Simulation summary

## CaCu4Zn4 (I4/m), (101) surface, 15.1 Å film
HSE03 results
work function: 4.06 eV

## BiCuMo₂O₈ (P1), neutral Bi self-interstitial, supercell of 36 atoms
optPBE-vdW results
net spin moment of the cell: 1.001 μB
largest spin moment on one atom: 0.676 μB

## Nb₂Ta (I4/mmm), (001) surface, 4.9 Å thick film
MS-PBEl results
work function: 3.51 eV

## CCoCrFeY (Pmmm)
PBEsol results
volume: 12.0 Å³/atom

## MgO₆Pb₂Ru (C2/m), Sb atom occupying a Pb lattice site, 1/6 substitution
HSE06 results
net spin moment of the cell: 7 μB
largest spin moment on one atom: 1.605 μB

## MoSe₂Te₄W₂ (P3m1), neutral W vacancy (next to 6 Se), supercell of 36 atoms
BEEF-vdW results
remark: doubtful: the moment doesn't fit the electron count, so bands are partly filled on this k-mesh
net spin moment of the cell: 1.462 μB
largest spin moment on one atom: 0.290 μB

## ordered Fe₂CuAl₁.₅Ga₁.₅ (I4/mmm)
PBEsol results
net magnetic moment: 0.01 μB/atom

## BaCo2Ga3 (Cmcm), neutral Ga vacancy (7-fold site), 24-atom cell
r2SCAN results
density of states within about 0.4 eV of the Fermi level: 0.572 states/eV per atom
spin polarisation near the Fermi level: -21.80 %
net spin moment of the cell: 9.566 μB
largest spin moment on one atom: 1.624 μB

## Ir₄La₂Si₃V (P-4m2), Ge atom occupying a Si lattice site (5-fold site), 1/9 substitution
r2SCAN results
remark: doubtful
net spin moment of the cell: 3.291 μB

## ordered In₀.₁₂₅Al₀.₈₇₅As (Pmm2), Zn atom occupying an In lattice site, 1/4 substitution
LDA results
substitution energy: 0.56 eV

## LaSSeY (R3m), (11-20) surface, 8.0 Å thick film
mBEEF results
calculated band gap: 0.00 eV

## CuOSSc (P4/nmm), (100) surface, 14.4 Å thick film
PBEsol results
remark: doubtful: the cells may differ in a second way, such as a distortion that only some of them made, so their differences needn't come from the stated change
ionization energy: 4.22 eV

## ordered Sn₀.₅Ge₀.₁₈₇₅Si₀.₃₁₂₅ (Pm), As atom occupying a Sn lattice site (site 2 of 8), 1/16 substitution
r2SCAN results
lattice constant a: 8.589 Å
lattice constant b: 4.252 Å
lattice constant c: 12.70 Å
mean distance from the doped site to its 4 nearest neighbours: 2.645 Å
change in volume per atom: -0.886 %

## ordered In₀.₂Al₀.₈P₀.₈As₀.₂ (R3m), (11-20) surface, 5.9 Å thick film
HISS results
ionization energy: 6.18 eV

## chalcopyrite-type GeP₂Zn, Ti atom occupying a Ge lattice site, 1/8 substitution
PBEsol results
calculated widest gap near the Fermi level: 0.692 eV
calculated gap between filled and empty levels: 0.692 eV
measured: undoped GeP2Zn (I-42d): band gap = 2.2 eV

## AgAu₂ (Cmcm), (100) surface, 8.2 Å thick film
PBEsol results
work function: 4.85 eV

## WMoS4, neutral S-on-W antisite in a sheet, 24-atom cell
HSEsol results
remark: doubtful
calculated widest gap near the Fermi level: 0.677 eV

## B₄C (Cm), As atom occupying a C lattice site (site 1 of 3), 1/12 substitution
HSE06 results
calculated widest gap near the Fermi level: 3.389 eV
calculated gap between filled and empty levels: 0.000 eV
measured: undoped B4C (rhombohedral, R-3m): band gap = 2.1 eV (298 K, listed as direct)

## CaCo₂Si₂ (I4/mmm), (100) surface, 11.5 Å thick film
r2SCAN results
work function: 4.08 eV

## Ba3Hf2BiO9 (P-3), Sr substituting for Ba (site 2 of 2), 1 in 9
HSE06 results
remark: doubtful: it includes the strain energy of another functional's geometry
substitution energy: 0.34 eV

## ScTiCo2 (P4/mmm)
PBEsol results
lowest optical phonon at the zone centre (negative if imaginary): 147.5 cm⁻¹

## NaAlSe2 (I4/mcm), (100) surface, 7.5 Å film
PBEsol results
calculated smallest direct gap: 2.610 eV

## Ir5Co3 (Cmmm), Al substituting for Co (next to 4 Co and 8 Ir), 1 in 12
r2SCAN results
density of states within about 0.4 eV of the Fermi level: 1.074 states/eV per atom
spin polarisation near the Fermi level: -11.44 %
net spin moment of the cell: 27.09 μB
largest spin moment on one atom: 2.041 μB

## InPY₂ (R-3m), (11-20) surface, 7.7 Å thick film
WC results
density of states within about 0.2 eV of the Fermi level: 0.696 states/eV per atom